Calculated properties

RPBE run on famatinite Cu3SbS4(112) finished: surface energy = 0.13 J/m²
DFT (r2SCAN) run on Nb5As4 (space group I4/m), (120) surface finished: surface energy = 1.19 J/m²